Computed values

When the V-Mn-Sn compound VMn2Sn (#123) is calculated with DFT-r2SCAN (remark: doubtful), the density of states within about 0.2 eV of the Fermi energy is 0.418 states/eV per atom, the ⟨vF⟩ is 4.145 10⁵ m/s, the spin polarization around the Fermi energy is 24.67 % and the largest on-site spin moment is 3.701 Bohr magnetons.
When δ′-NbN (P63/mmc) (+1.12% shear strain between [0001] and [1-100]) is calculated with DFT-PBEsol, the density of states within about 0.2 eV of the Fermi energy is 0.206 states/eV per atom, the ⟨vF⟩ is 4.703 10⁵ m/s, the total energy per atom referenced to zero strain is 0.866 meV atom⁻¹ and the shearing stress is 2.376 GPa.
When the Ca-Zn-Ga compound CaZn2Ga (#166) (lattice parameters set to CaCu2Ga values) is calculated with DFT-HSE06, the density of states within about 0.2 eV of the Fermi energy is 0.349 states/eV per atom, the ⟨vF⟩ is 8.018 10⁵ m/s, the Hill shear modulus is 27.04 GPa, the Young's modulus (Voigt–Reuss–Hill average) is 70.86 GPa, the C11 is 144.1 GPa and the C12 is 44.79 GPa.
When the Au-Cu-Bi compound Au4CuBi4 (#121) is calculated with DFT-r2SCAN, the density of states within about 0.2 eV of the Fermi energy is 0.460 states/eV per atom.
We ran DFT (LDA) on Zr2AuNiCu2In2 (#115) and found that its density of states within about 0.2 eV of the Fermi energy is 0.238 states/eV per atom.
We ran HISS on lead copper oxide (PbCu2O3) (#65) (lattice parameters set to CaCu2O3 values) and found that its density of states within about 0.2 eV of the Fermi energy is 0.212 states/eV per atom.
We ran DFT-r2SCAN on Sc5CN4 (#87) and found that its density of states within about 0.2 eV of the Fermi energy is 0.287 states/eV per atom.
We ran DFT-r2SCAN on NiGe3S2Te2 (#166) (lattice parameters set to SnGe3S2Te2 values) and found that its density of states within about 0.2 eV of the Fermi energy is 0.212 states/eV per atom, its spin polarization around the Fermi energy is -93.79 % and its largest on-site spin moment is 1.430 Bohr magnetons.